Relaxed structures from a DFT study of an In dangling bond (backed by two As and one O) near the interface of Al2O3 on In-terminated InAs(001)

They can include metastable forms and reference structures, such as a clean host or a free molecule. Learned potentials proposed many of the starting structures, and made any amorphous part.

A reaction's end (Al62As40FH2In48O104, net moment 1 μB), relaxed in r2SCAN under constraints:
257
Lattice="12.2171 0 0 0 12.2171 0 -0.1269 -0.2775 28.9809" pbc="T T T"
In 3.307 5.418 0.009
O 10.277 10.127 0.132
In 2.675 0.23 0.323
In 6.368 8.754 0.468
In 6.155 2.951 0.571
In 12.117 9.137 0.6
In 9.244 11.978 0.705
In 8.974 6.327 0.978
As 1.419 4.179 1.45
As 4.508 7.311 1.607
As 4.428 1.484 1.87
As 1.583 10.64 1.886
As 10.818 1.39 1.953
As 7.459 10.595 1.97
As 7.566 4.521 2.115
As 10.826 7.542 2.219
In 3.102 8.945 3.249
In 2.9 3.022 3.346
In 0.178 5.752 3.312
In 9.216 2.922 3.423
In 5.929 12.144 3.438
In 5.939 6.047 3.487
In 9.099 9.117 3.498
In 0.056 12.083 3.505
As 1.564 7.448 4.828
As 7.584 1.407 4.876
As 10.739 4.44 4.923
As 4.448 4.46 4.946
As 7.553 7.547 4.944
As 4.502 10.499 4.898
As 1.532 1.446 4.972
As 10.673 10.592 4.984
In 6.045 2.924 6.414
In 9.127 5.975 6.387
In -0.015 8.946 6.391
In 3.024 12.066 6.442
In 12.177 2.907 6.499
In 3.003 6.012 6.511
In 6.067 9.068 6.487
In 9.09 12.113 6.463
As 7.582 4.462 7.917
As 10.636 7.471 7.944
As 1.465 10.537 7.916
As 4.551 1.377 7.958
As 10.612 1.41 7.991
As 1.468 4.453 8.003
As 4.576 7.513 8.004
As 7.58 10.593 8.009
In 12.146 12.052 9.447
In 3.001 2.894 9.476
In 9.073 2.952 9.487
In 6.077 5.941 9.52
In 12.092 5.914 9.515
In 9.104 9.002 9.473
In 3.045 9.089 9.454
In 6.061 12.12 9.553
As 1.509 7.482 10.853
As 1.431 1.381 10.985
As 4.545 4.369 11.016
As 7.601 7.474 11.034
As 10.629 10.547 10.973
As 7.57 1.472 11.064
As 10.577 4.394 11.1
As 4.499 10.615 11.052
In 2.953 5.94 12.401
In 0.038 9.007 12.361
In 9.121 -0.109 12.489
In 6.025 9.006 12.505
In 2.976 -0.031 12.571
In 12.105 2.805 12.584
In 9.107 5.986 12.636
In 6.025 2.916 12.678
As 4.373 7.505 13.908
As 10.841 7.505 13.906
As 7.495 10.662 13.93
As 1.434 4.427 13.985
As 1.411 10.584 13.971
As 10.658 1.233 14.21
As 4.465 1.391 14.24
As 7.469 4.544 14.225
In 9.216 9.162 15.141
In 8.784 2.605 15.392
In 3.172 3.28 15.539
In -0.014 5.934 15.538
In 2.918 9.139 15.508
In 5.695 5.998 15.627
H 8.241 7.723 15.655
In 12.003 11.668 15.719
In 5.899 11.871 15.716
O 7.212 1.328 16.011
O 4.72 10.089 16.112
O 10.999 9.894 16.258
O 3.991 5.002 16.529
O 10.839 5.124 16.749
O 6.363 7.545 16.907
O 1.367 6.692 17.001
O 3.748 7.696 17.138
O 1.157 0.07 17.235
Al 5.138 8.758 17.2
O 8.272 9.833 17.237
O 2.366 2.602 17.352
O 8.928 2.678 17.444
Al 7.935 8.09 17.545
O 1.733 9.626 17.488
Al 3.013 6.091 17.596
O 9.724 7.739 17.605
Al 7.257 1.357 17.776
O 11.452 1.81 17.825
Al 9.774 5.964 17.764
Al 10.738 9.191 17.844
O 6.013 0.07 17.941
O 8.127 5.351 17.887
Al 0.915 1.676 17.952
Al 1.327 8.066 18.125
Al 1.839 11.144 18.389
O 8.657 0.468 18.456
Al 8.654 10.959 18.511
Al 8.204 3.778 18.597
O 5.661 9.619 18.599
Al 9.972 1.762 18.73
O 6.716 2.784 18.742
O 10.416 10.662 18.786
O 11.988 8.443 18.905
O 3.407 11.498 18.918
Al 2.922 3.125 18.963
O 2.59 4.859 18.969
Al 5.081 11.239 18.982
O 2.415 7.338 19.308
O 7.53 7.737 19.271
O 5.475 5.122 19.428
O 10.051 5.91 19.502
O 1.59 2.12 19.625
Al 6.38 6.498 19.829
O 9.207 3.06 19.887
O 8.018 10.228 19.936
O 0.763 11.537 19.88
Al 5.769 3.535 20.034
O 4.223 2.617 20.066
Al 11.17 11.516 20.14
Al 6.554 9.152 20.16
O 10.593 0.939 20.324
Al 1.94 5.689 20.439
O 0.23 6.165 20.358
O 5.266 7.803 20.356
O 11.552 3.375 20.541
Al 11.611 7.8 20.541
Al 3.557 7.901 20.528
Al 11.133 5.02 20.55
O 5.525 10.782 20.753
Al 9.076 6.586 20.868
O 9.871 8.148 20.966
Al 0.857 2.805 21.077
O 7.463 6.027 21.173
O 2.961 9.407 21.216
Al 1.504 -0.043 21.418
Al 10.082 2.394 21.392
Al 8.913 9.73 21.404
O 3.097 6.512 21.505
O 10.585 10.537 21.502
O 3.265 0.075 21.608
Al 4.21 1.621 21.612
O 6.667 3.552 21.567
O 1.725 4.244 21.611
O 5.905 1.057 21.654
O 10.1 5.48 21.89
O 0.262 8.288 21.937
O 7.332 8.808 21.895
Al 4.061 10.648 21.903
O 0.804 1.409 22.143
Al 6.579 11.705 22.224
O 8.262 11.148 22.336
O 8.746 1.665 22.355
Al 1.628 9.339 22.473
O 0.817 10.939 22.454
Al 7.044 2.143 22.611
Al 7.065 5.093 22.639
O 3.784 2.678 22.89
O 10.94 2.994 22.991
O 5.27 5.133 23.013
Al 4.037 6.395 22.964
Al 11.389 10.776 23.076
O 4.801 7.918 23.213
O 5.347 10.892 23.159
Al 6.517 8.172 23.328
Al 8.952 0.179 23.442
Al 1.528 4.617 23.403
O 0.133 5.627 23.431
O 10.819 0.217 23.513
O 8.406 4.306 23.532
Al 10.455 4.932 23.606
O 2.986 10.401 23.576
Al 12.044 1.722 23.689
O 7.138 0.54 23.785
O 7.224 6.615 23.817
Al -0.018 7.456 23.752
O 1.726 8.252 23.82
Al 4.746 3.677 23.899
O 2.876 5.618 24.082
O 6.277 2.776 24.174
O 10.44 6.747 24.237
O 11.427 9.394 24.156
O 1.085 3.167 24.299
Al 4.243 11.304 24.42
O 8.901 11.293 24.945
O 4.46 0.672 25.042
O 6.6 9.013 24.968
Al 2.594 9.206 25.041
Al 8.35 3.594 25.134
O 0.54 0.961 25.285
Al 6.458 1.235 25.323
O 10.048 4.161 25.39
O 4.417 4.36 25.545
Al 7.129 6.25 25.529
Al 7.483 10.411 25.572
O 0.276 7.564 25.662
O 4.21 10.15 25.748
Al 3.584 5.999 25.762
O 3.437 7.825 25.803
O 8.153 1.981 25.909
Al 1.262 2.526 25.929
Al 11.918 9.294 25.878
Al 10.507 6.891 25.963
O 1.382 10.19 25.961
O 7.15 4.547 26.098
Al 5.114 8.437 26.051
O 5.56 6.714 26.188
O 6.432 11.686 26.214
O 8.665 6.724 26.315
O 11.347 10.915 26.44
Al 0.636 11.8 26.411
Al 9.675 11.211 26.528
Al 4.056 1.319 26.636
Al 5.604 3.91 26.741
O 5.623 2.135 26.754
O 2.703 2.284 26.804
O 10.559 8.432 26.866
Al 10.796 4.117 27.004
O 11.465 5.769 27.035
O 8.423 9.986 27.006
O 0.167 3.254 27.07
O 2.374 5.703 27.063
H 8.688 6.124 27.101
Al 0.819 6.643 27.115
Al 5.107 10.915 27.109
Al 8.725 1.761 27.613
O 5.54 9.295 27.637
O 4.037 -0.104 27.749
O 9.486 0.191 27.723
O 10.114 2.762 27.95
O 0.919 0.319 28.008
F 9.279 5.029 28.007
Al 9.247 8.812 28
O 5.044 4.232 28.377
O 0.965 7.739 28.417
In 11.991 2.051 28.8
O 8.122 7.694 28.816
O 7.577 1.545 28.887

A reaction's end (Al62As40FH2In48O104, net moment 1 μB), relaxed in r2SCAN:
257
Lattice="12.2171 0 0 0 12.2171 0 -0.1269 -0.2775 28.9809" pbc="T T T"
In 3.318 5.446 0.014
In 2.683 0.197 0.326
In 6.337 8.694 0.483
In 11.947 9.065 0.479
In 6.154 2.998 0.617
In 9.052 6.07 0.622
In 9.208 11.805 0.63
As 1.484 4.134 1.417
As 4.427 7.339 1.638
F 10.626 4.393 1.707
As 1.478 10.576 1.781
As 10.755 1.245 1.89
As 4.425 1.466 1.872
As 7.374 10.586 1.989
As 7.479 4.619 2.126
As 10.629 7.529 2.103
In 12.116 5.622 3.025
In 9.332 3.093 3.147
In 2.964 8.935 3.238
In 2.906 3.003 3.35
In 9.032 9.091 3.442
In 5.859 6.068 3.495
In 0.03 12.016 3.461
In 5.934 12.173 3.477
As 1.407 7.347 4.706
As 7.64 1.499 4.774
As 1.481 1.421 4.934
As 10.712 4.424 4.947
As 7.502 7.549 4.948
As 4.442 10.492 4.858
As 4.402 4.461 4.971
As 10.618 10.564 4.96
In 12.181 8.909 6.323
In 6.058 2.902 6.364
In 9.089 5.965 6.366
In 2.986 12.057 6.417
In 9.034 12.141 6.389
In 12.149 2.885 6.49
In 2.899 6.04 6.454
In 6.007 9.074 6.467
As 4.53 1.376 7.922
As 7.552 4.454 7.909
As 10.609 7.468 7.922
As 1.426 10.515 7.882
As 10.572 1.388 7.971
As 1.435 4.445 7.99
As 4.514 7.501 7.969
As 7.547 10.603 7.972
In 9.077 9.01 9.444
In 3.014 9.089 9.441
In 12.117 12.036 9.425
In 2.99 2.894 9.458
In 9.054 2.946 9.477
In 6.041 5.946 9.493
In 12.063 5.914 9.506
In 6.034 12.119 9.533
As 1.488 7.478 10.846
As 1.413 1.371 10.963
As 4.529 4.37 11.002
As 7.576 7.478 11.01
As 10.606 10.539 10.963
As 4.476 10.613 11.04
As 7.548 1.464 11.052
As 10.558 4.39 11.096
In 2.952 5.952 12.403
In 0.025 9.008 12.367
In 9.101 -0.117 12.488
In 6.016 9.013 12.511
In 2.954 -0.036 12.573
In 12.1 2.804 12.581
In 9.089 5.997 12.631
In 6.01 2.916 12.671
As 4.379 7.502 13.918
As 10.832 7.505 13.906
As 7.486 10.663 13.945
As 1.438 4.429 13.975
As 1.405 10.574 13.985
As 10.65 1.224 14.199
As 4.448 1.397 14.232
As 7.458 4.542 14.214
In 9.203 9.156 15.172
In 8.775 2.601 15.389
In 3.178 3.299 15.55
In 0.005 5.946 15.537
In 2.923 9.135 15.542
H 8.238 7.706 15.639
In 5.719 6.008 15.66
In 11.999 11.673 15.745
In 5.88 11.885 15.733
O 7.198 1.334 16.012
O 4.731 10.091 16.121
O 10.998 9.896 16.27
O 4 5.02 16.533
O 10.88 5.111 16.749
O 6.388 7.556 16.926
O 1.384 6.717 16.994
O 3.778 7.707 17.136
O 1.181 0.069 17.232
Al 5.165 8.772 17.222
O 8.311 9.804 17.273
O 2.375 2.612 17.352
O 8.926 2.669 17.435
O 1.737 9.626 17.487
Al 3.027 6.113 17.613
O 9.741 7.719 17.601
Al 7.952 8.064 17.599
Al 9.787 5.942 17.745
Al 7.254 1.363 17.783
O 11.448 1.772 17.794
O 8.138 5.333 17.808
O 6.002 0.083 17.946
Al 0.918 1.677 17.942
Al 10.727 9.193 17.861
Al 1.317 8.073 18.14
Al 1.849 11.143 18.398
O 8.651 0.461 18.452
Al 8.665 10.955 18.539
Al 8.202 3.784 18.584
O 5.713 9.636 18.608
Al 9.975 1.753 18.722
O 6.71 2.794 18.739
O 10.427 10.668 18.806
O 11.988 8.459 18.922
O 3.421 11.479 18.92
Al 2.924 3.132 18.976
O 2.597 4.869 18.965
Al 5.097 11.243 19.008
O 2.431 7.35 19.301
O 7.559 7.705 19.322
O 5.507 5.132 19.438
O 10.003 5.874 19.488
O 1.582 2.121 19.606
O 9.192 3.041 19.872
Al 6.368 6.51 19.911
O 0.777 11.53 19.886
O 8.035 10.221 19.962
O 4.22 2.639 20.093
Al 5.783 3.545 20.058
Al 6.563 9.166 20.206
Al 11.185 11.514 20.164
O 10.606 0.939 20.315
O 0.222 6.183 20.336
O 5.259 7.831 20.345
Al 1.931 5.691 20.436
O 11.539 3.393 20.476
Al 11.125 5.039 20.539
Al 11.632 7.827 20.577
Al 3.552 7.916 20.552
O 5.54 10.788 20.774
Al 9.062 6.613 20.852
Al 0.821 2.796 21.05
O 9.889 8.16 20.963
O 2.969 9.428 21.23
O 7.456 6.077 21.256
Al 1.532 -0.054 21.423
Al 10.085 2.398 21.376
Al 8.923 9.738 21.442
O 3.085 6.513 21.504
O 10.604 10.536 21.532
O 3.289 0.088 21.622
O 6.689 3.587 21.579
O 1.708 4.227 21.579
O 5.917 1.09 21.666
Al 4.217 1.647 21.652
O 10.114 5.525 21.881
O 7.35 8.809 21.939
Al 4.081 10.654 21.939
O 0.306 8.286 21.963
O 0.825 1.403 22.116
Al 6.595 11.746 22.258
O 8.763 1.679 22.357
O 8.273 11.171 22.354
Al 1.66 9.344 22.514
O 0.842 10.941 22.471
Al 7.068 2.183 22.613
Al 7.077 5.148 22.729
O 3.807 2.712 22.934
O 10.986 2.983 22.93
O 5.268 5.171 22.995
Al 4.025 6.416 22.969
O 4.821 7.929 23.139
Al 11.419 10.773 23.108
O 5.36 10.936 23.182
Al 1.504 4.578 23.365
O 0.137 5.619 23.408
Al 6.53 8.159 23.388
Al 8.977 0.203 23.463
O 10.849 0.224 23.511
O 8.457 4.335 23.521
Al 10.455 4.967 23.593
O 3.016 10.399 23.599
Al 12.07 1.705 23.665
O 7.153 0.58 23.794
Al 0.028 7.437 23.804
O 1.803 8.227 23.834
Al 4.776 3.736 23.919
O 2.843 5.574 24.048
O 7.221 6.62 23.975
O 6.321 2.849 24.178
O 11.503 9.374 24.174
O 1.069 3.145 24.288
O 10.481 6.74 24.29
Al 4.262 11.315 24.46
O 6.564 9.082 24.966
O 8.938 11.332 24.958
O 4.481 0.696 25.056
Al 8.358 3.631 25.131
Al 2.673 9.175 25.071
O 0.626 0.91 25.247
Al 6.485 1.288 25.333
O 10.087 4.153 25.336
Al 7.487 10.468 25.536
O 4.507 4.519 25.552
Al 3.417 5.952 25.731
O 0.398 7.532 25.687
Al 7.319 6.399 25.769
O 3.577 7.753 25.769
O 4.212 10.159 25.793
O 8.175 2.009 25.889
Al 1.309 2.47 25.899
Al 11.994 9.275 25.9
Al 10.45 6.896 26.021
O 1.442 10.156 26.003
O 7.265 4.623 26.156
Al 5.209 8.439 26.18
O 6.446 11.735 26.222
O 11.391 10.921 26.42
Al 0.685 11.786 26.422
O 5.839 6.862 26.547
O 8.749 7.102 26.48
Al 4.103 1.393 26.637
Al 9.704 11.148 26.567
O 5.649 2.242 26.714
O 2.773 2.393 26.746
Al 5.678 4.038 26.769
Al 10.904 4.041 26.88
O 10.735 8.435 26.922
O 8.418 9.94 26.924
O 0.195 3.154 27.046
O 2.306 5.66 27.07
O 11.414 5.724 27.056
Al 5.118 10.977 27.13
Al 0.767 6.608 27.169
Al 8.719 1.78 27.602
O 9.467 0.193 27.707
O 5.517 9.392 27.73
O 4.055 -0.023 27.756
Al 9.1 8.547 27.756
O 10.066 2.869 27.905
O 0.968 0.362 27.995
H 9.147 5.065 28.075
O 5.035 4.264 28.394
O 0.96 7.595 28.546
In 11.933 2.08 28.849
O 7.549 1.616 28.857
O 8.052 7.709 28.944
O 10.017 9.754 28.936

A reaction's end (Al62As40FHIn48O104), relaxed in r2SCAN:
256
Lattice="12.2171 0 0 0 12.2171 0 -0.1269 -0.2775 28.9809" pbc="T T T"
In 3.281 5.396 -0.001
In 2.656 0.128 0.331
In 11.923 9.015 0.424
In 6.108 2.845 0.482
In 6.281 8.743 0.477
In 9.193 11.791 0.606
In 8.877 6.222 0.807
As 1.381 4.158 1.444
As 4.441 7.281 1.618
As 1.432 10.525 1.773
As 10.733 1.276 1.876
As 4.382 1.436 1.859
As 7.509 4.436 2.039
As 7.405 10.546 1.991
As 10.702 7.453 2.133
In 0.1 5.743 3.25
In 2.996 8.918 3.187
In 9.175 2.862 3.339
In 2.858 2.99 3.324
In 5.921 5.992 3.43
In 0.023 12.03 3.436
In 5.887 12.11 3.428
In 9.059 9.038 3.455
As 1.504 7.407 4.798
As 1.488 1.391 4.93
As 7.554 1.377 4.853
As 4.424 4.423 4.917
As 10.696 4.377 4.867
As 7.512 7.489 4.92
As 4.433 10.45 4.854
As 10.633 10.544 4.933
In 9.101 5.921 6.342
In 6.02 2.895 6.39
In 12.16 8.918 6.358
In 6.016 9.023 6.438
In 2.983 12.026 6.409
In 9.061 12.066 6.422
In 12.138 2.86 6.454
In 2.968 5.976 6.468
As 4.519 1.34 7.926
As 7.559 4.428 7.9
As 10.604 7.428 7.91
As 1.432 10.499 7.895
As 10.578 1.368 7.962
As 1.433 4.412 7.963
As 4.536 7.478 7.976
As 7.539 10.55 7.968
In 2.978 2.869 9.447
In 9.076 8.97 9.439
In 3.02 9.061 9.437
In 12.117 12.021 9.428
In 9.052 2.917 9.468
In 6.053 5.919 9.496
In 12.077 5.887 9.487
In 6.037 12.09 9.523
As 1.49 7.451 10.838
As 1.41 1.355 10.964
As 7.548 1.438 11.045
As 4.519 4.348 10.994
As 7.578 7.453 11.015
As 10.607 10.506 10.954
As 4.479 10.59 11.034
As 10.56 4.37 11.078
In 2.942 5.924 12.401
In 0.027 8.975 12.359
In 6.013 8.992 12.503
In 9.1 12.07 12.471
In 2.958 -0.053 12.561
In 12.1 2.795 12.571
In 9.1 5.975 12.621
In 6.007 2.899 12.659
As 4.365 7.489 13.908
As 10.832 7.482 13.914
As 7.485 10.641 13.936
As 1.413 4.425 13.988
As 1.407 10.555 13.967
As 10.649 1.208 14.178
As 4.446 1.384 14.225
As 7.457 4.532 14.202
In 9.219 9.158 15.161
In 8.778 2.586 15.363
In 3.174 3.291 15.532
In 2.925 9.128 15.533
In -0.008 5.941 15.577
In 5.719 6.013 15.642
H 8.29 7.699 15.674
In 12.013 11.67 15.718
In 5.887 11.877 15.721
O 7.21 1.323 15.984
O 4.73 10.089 16.106
O 11.013 9.894 16.256
O 3.999 5.017 16.51
O 10.952 5.151 16.902
O 6.396 7.578 16.882
O 1.404 6.746 16.983
O 1.175 0.09 17.211
O 3.787 7.709 17.158
Al 5.17 8.781 17.216
O 2.366 2.632 17.343
O 8.312 9.827 17.251
O 8.919 2.676 17.412
O 1.754 9.647 17.483
Al 3.037 6.112 17.59
O 9.752 7.745 17.648
Al 7.96 8.081 17.575
Al 7.268 1.376 17.756
O 11.448 1.812 17.779
Al 9.816 5.981 17.85
O 6.018 0.093 17.92
Al 0.912 1.695 17.929
O 8.173 5.363 17.851
Al 10.746 9.212 17.855
Al 1.336 8.096 18.138
O 8.661 0.476 18.443
Al 1.863 11.174 18.378
Al 8.675 10.968 18.524
Al 8.211 3.793 18.571
O 5.688 9.655 18.607
Al 9.98 1.769 18.709
O 6.71 2.813 18.7
O 10.443 10.691 18.786
O 12.001 8.475 18.919
O 3.43 11.534 18.896
Al 2.91 3.16 18.963
O 2.59 4.901 18.955
Al 5.103 11.275 18.995
O 2.413 7.377 19.33
O 7.526 7.755 19.284
O 5.507 5.173 19.388
O 1.57 2.149 19.6
O 9.995 5.913 19.603
O 9.215 3.063 19.853
Al 6.39 6.533 19.885
O 8.057 10.231 19.95
O 0.791 11.574 19.861
Al 5.762 3.573 19.994
O 4.211 2.668 20.065
Al 11.2 11.54 20.143
Al 6.575 9.188 20.185
O 10.634 0.966 20.296
Al 1.941 5.742 20.434
O 0.213 6.203 20.386
O 5.279 7.847 20.377
Al 3.571 7.945 20.545
O 11.538 3.409 20.562
Al 11.126 5.054 20.614
Al 11.64 7.86 20.574
O 5.568 10.852 20.753
Al 9.09 6.604 21.005
O 9.905 8.159 21.039
Al 0.856 2.834 21.057
O 3.02 9.482 21.192
O 7.457 6.077 21.252
Al 1.544 0.016 21.393
Al 10.097 2.411 21.374
Al 8.927 9.761 21.441
O 6.614 3.616 21.521
O 3.112 6.542 21.511
O 10.606 10.568 21.512
O 3.299 0.157 21.6
O 1.731 4.271 21.563
O 5.918 1.182 21.745
Al 4.229 1.728 21.665
O 0.337 8.353 21.93
O 7.381 8.8 21.922
Al 4.111 10.735 21.894
O 10.1 5.447 22.008
O 0.826 1.454 22.135
O 8.784 1.651 22.299
Al 6.615 11.852 22.285
O 0.855 10.997 22.422
O 8.263 11.178 22.354
Al 1.702 9.414 22.459
Al 7.14 2.344 22.71
Al 7.007 5.093 22.678
O 3.646 2.805 22.889
O 10.991 3.046 23.031
O 5.249 5.161 23.046
Al 4.042 6.444 22.981
Al 11.445 10.809 23.073
O 4.878 7.92 23.214
O 5.366 11.004 23.171
Al 8.998 0.211 23.439
Al 1.658 4.573 23.375
O 0.291 5.649 23.415
Al 6.596 8.119 23.358
O 10.871 0.251 23.506
O 8.083 3.932 23.498
Al 10.78 4.984 23.644
O 3.004 10.444 23.555
Al 12.084 1.742 23.697
O 1.887 8.247 23.728
O 7.22 0.613 23.83
Al 0.146 7.505 23.793
Al 4.664 3.727 23.94
O 7.313 6.552 23.908
O 2.933 5.609 24.106
O 6.053 2.699 24.23
O 11.561 9.43 24.153
O 1.106 3.198 24.329
O 10.631 6.791 24.256
Al 4.232 11.336 24.428
O 6.614 9.041 24.939
O 8.969 11.297 24.926
O 4.409 0.682 25.105
Al 2.618 9.194 25.051
Al 8.365 3.627 25.185
O 0.561 0.998 25.308
Al 6.421 1.265 25.33
O 10.021 4.308 25.332
Al 7.493 10.464 25.489
O 4.442 4.402 25.605
Al 7.255 6.35 25.698
O 0.595 7.701 25.665
O 4.238 10.159 25.733
Al 3.644 6.027 25.793
O 3.496 7.835 25.804
O 8.119 2.018 25.922
Al 12.014 9.312 25.881
Al 1.271 2.562 25.963
Al 10.402 6.877 25.967
Al 5.162 8.467 26.048
O 1.461 10.262 25.964
O 7.224 4.603 26.18
O 6.442 11.715 26.195
O 5.624 6.757 26.252
O 8.682 7.096 26.399
Al 0.666 11.832 26.42
O 11.4 10.914 26.461
Al 9.707 11.104 26.53
Al 4.041 1.349 26.688
O 5.618 2.153 26.838
Al 5.648 3.946 26.765
O 11.563 5.791 26.841
O 10.708 8.42 26.838
O 2.7 2.333 26.863
O 8.398 9.926 26.899
Al 10.801 4.177 26.987
O 0.152 3.276 27.095
O 2.425 5.712 27.073
Al 0.88 6.669 27.078
Al 5.116 10.941 27.092
Al 8.707 1.697 27.589
O 5.534 9.331 27.65
O 9.476 0.127 27.687
Al 9.07 8.517 27.693
O 4.033 -0.102 27.773
O 10.075 2.75 27.837
O 0.924 0.35 28.03
F 9.562 5.111 28.063
O 5.044 4.243 28.405
O 0.971 7.584 28.526
In 11.909 2.034 28.773
O 7.959 7.632 28.84
O 7.581 1.464 28.885
O 9.956 9.653 28.946
